Relaxed structures from a DFT study of the aqueous cleavage of the Si-H bond of SiH-H on an edge of a ten-atom cage cut from silicon and capped with H, as on a (100) face (a cluster model of silicon) by HF2⁻; 3 further explicit waters

They can include metastable forms and fragments. Learned potentials proposed many of the starting structures.

The reactants' complex (2 F, 23 H, 3 O and 10 Si atoms, charge -1, singlet), relaxed in B3LYP-D4 in a continuum of water:
38
pbc="F F F"
Si -0.459 -3.209 -2.57
Si 1.24 -1.66 -3.045
Si 0.453 0.506 -2.603
Si -0.178 0.694 -0.351
Si -1.865 -0.865 0.126
Si -1.086 -3.036 -0.315
Si 0.782 -3.478 1.037
Si 2.48 -1.923 0.582
Si 3.096 -2.096 -1.676
Si 1.671 0.237 1.018
H 2.746 1.24 0.775
F -0.497 5.037 0.425
F -2.572 4.375 -0.265
O 0.381 3.747 2.554
O -3.577 2.42 1.361
O -1.518 1.882 3.194
H 0.023 -4.589 -2.856
H -1.636 -2.947 -3.444
H 1.637 -1.773 -4.479
H -0.713 0.806 -3.481
H 1.52 1.5 -2.91
H -0.667 2.074 -0.09
H -2.253 -0.767 1.56
H -3.073 -0.588 -0.699
H -2.162 -4.027 -0.018
H 1.278 -4.858 0.777
H 0.396 -3.396 2.473
H 3.662 -2.202 1.448
H 3.616 -3.464 -1.951
H 4.184 -1.125 -1.98
H 1.272 0.337 2.45
H -1.554 4.698 0.067
H 0.089 4.221 1.733
H 1.271 3.419 2.356
H -2.849 2.208 1.986
H -3.208 3.111 0.771
H -0.782 2.499 2.954
H -1.148 0.993 3.086

An intermediate (2 F, 23 H, 3 O and 10 Si atoms, charge -1, singlet), relaxed in B3LYP-D4 in a continuum of water:
38
pbc="F F F"
Si -0.343 -2.815 -2.891
Si 0.535 -2.73 -0.717
Si 1.501 -0.623 -0.364
Si -0.047 1.123 -0.643
Si -0.984 0.929 -2.79
Si -1.987 -1.16 -3.141
Si -3.631 -1.423 -1.492
Si -2.629 -1.088 0.606
Si -1.207 -2.943 0.837
Si -1.664 1.168 1.066
H -1.303 0.706 2.438
F -1.091 2.871 1.568
F 1.916 1.35 3.928
O 1.259 3.237 2.639
O 3.285 3.059 0.852
O 4.177 0.959 2.409
H 0.742 -2.617 -3.895
H -0.934 -4.16 -3.144
H 1.571 -3.794 -0.557
H 2.07 -0.58 1.014
H 2.64 -0.417 -1.305
H 0.768 2.379 -0.685
H 0.09 1.15 -3.803
H -1.996 2.006 -2.996
H -2.552 -1.224 -4.523
H -4.286 -2.756 -1.658
H -4.695 -0.405 -1.748
H -3.74 -1.354 1.588
H -0.595 -2.983 2.2
H -1.879 -4.264 0.646
H -3.007 1.768 0.816
H 4.103 0.11 1.945
H 1.931 3.254 1.906
H 0.37 3.103 2.213
H 3.675 2.268 1.3
H 2.954 2.732 0.001
H 1.584 2.186 3.365
H 3.401 0.98 3.009
